Simulation summary

r2SCAN meta-GGA predicts that Sr2Ir12Si7 (P-3) has a mean net atomic charge of Sr from Bader analysis of 1.36 e, a mean net atomic charge of Ir from Bader analysis of -0.98 e and a mean net atomic charge of Si from Bader analysis of 1.29 e.
r2SCAN meta-GGA gives Sr2LaSbO6 (Fm-3m) a 5d-projected electron count per La site in the occupied bands of 1.4, a barycentre of the filled part of the La 5d band referenced to the valence band edge E_v of -2.37 eV, a 4f-projected electron count per La site in the occupied bands of 0.3, a barycentre of the filled part of the La 4f band referenced to the valence band edge E_v of -1.33 eV, a 5s-projected electron count per Sb site in the occupied bands of 0.7 and a barycentre of the filled part of the Sb 5s band referenced to the valence band edge E_v of -6.82 eV.
r2SCAN meta-GGA predicts that Ag2Ga5Al4 (C2/m) has an ω_p of 7.52 eV, a root mean square (RMS) electron velocity on the Fermi surface of 10.7 ×10⁵ m/s, a ρ_0 × λ of 9.93 ×10⁻¹⁶ Ω m², a smallest intraband plasma frequency of 6.17 eV, a maximum plasma frequency of 8.14 eV and a ρλ product along the best axis of 8.50 ×10⁻¹⁶ Ω m².
r2SCAN meta-GGA predicts that La3Co2(CN)2N (I4/mmm) has a 11 component of the elastic stiffness tensor in Voigt notation of 274 GPa, a 12 component of the elastic stiffness tensor in Voigt notation of 163 GPa, a 13 component of the elastic stiffness tensor in Voigt notation of 92.1 GPa, a 33 component of the elastic stiffness tensor in Voigt notation of 285 GPa, a 44 component of the elastic stiffness tensor in Voigt notation of 75.4 GPa and a 66 component of the elastic stiffness tensor in Voigt notation of 139 GPa.